First-principles data

Within r²SCAN+rVV10 with HSE06 band edges, Pm-3m TiTc(100) on P-4m2 AlInAs2(100) [zincblende (110)] (remark: this method failed a lab check: a barrier's change between two metals on one substrate) is found to have an n-type Schottky barrier height of 0.63 eV and a p-type Schottky barrier height of 0.77 eV.
Within r²SCAN with HSE06 band edges, a SrSi/Si(110) stack, with segregated S (remark: this method failed its lab check) is found to have an n-type Schottky barrier height of 0.54 eV and a p-type Schottky barrier height of 0.58 eV.
the a-La$_{0.8}$Dy$_{0.2}$O$_{1.5}$/4H-SiC insulator-semiconductor interface was studied in r²SCAN with hybrid band edges (remark: a learned potential made the glass; this method failed a lab check: barrier for electrons; 4f levels left out), where its electron barrier height equals 0.093 eV.
Within r²SCAN+rVV10 with HSE06 band edges, monolayer HfSe2 on Ti(10-10) (remark: the sheet didn't stay whole; this method failed a lab check: a barrier's change between two contacts, against spectra) is found to have an n-type Schottky barrier height of 0.472 eV and a p-type Schottky barrier height of 0.664 eV.